compound, space group, method, remark, result
Mn4 Ru1 Zr5, P4/mmm, PBEsol, doubtful, magnetic moment per atom 0.23 μB per atom
Al4 Pt1 Rh3, Pmmm, HSE06, without LO-TO splitting, highest phonon wavenumber at q = 0 (without LO–TO splitting) 337 1/cm